## ordered Hf0.5Zr0.5O2 (Pc), Al–H complex (Al_Zr–H_i), polar orthorhombic phase, Hf and Zr in alternate (001) planes, charge +1, spin 1/2, about C1 symmetry, nucleus: H with 1 O at 0.98 Å and 1 Hf at 2.46 Å, part of the defect, 3.36 Å from the atom with the most spin
PBEsol on HSE06 geometries results
remark: a lower, rearranged state exists
¹H Fermi contact coupling: 0.08 MHz
electron–nuclear dipolar coupling A_dip of ¹H (A∥ = A_iso + 2A_dip): 1.80 MHz
Voronoi spin population of the atom: 0.002 electrons

## polar orthorhombic HfO2 (Pca21), Y–H complex (Y_Hf–H_i), charge -1, spin 1/2, about C1 symmetry, nucleus: H with 1 O at 1.53 Å, 2 Hf at 2.18 to 2.39 Å and 1 Y at 2.39 Å, part of the defect and with the most spin
DD-PBE0 on HSE06 geometries results
remark: this charge is never the stable one; the electron may be partly the host's own
¹H Fermi contact coupling: 773 MHz
electron–nuclear dipolar coupling A_dip of ¹H (A∥ = A_iso + 2A_dip): 7.76 MHz
Voronoi spin population of the atom: 0.469 electrons

## cubic Y2O3 (Ia-3), Al on Y's site next to interstitial H, charge 0, spin 1/2, on the Y site with 6 O at a mean 2.28 Å, about C1 symmetry, nucleus: H with 1 O at 1.90 Å and 4 Y at 2.27 to 2.70 Å, part of the defect and with the most spin
r2SCAN on HSE06 geometries results
remark: this charge is never the stable one
¹H Fermi contact coupling: 968 MHz
electron–nuclear dipolar coupling A_dip of ¹H (A∥ = A_iso + 2A_dip): -1.94 MHz
Voronoi spin population of the atom: 0.528 electrons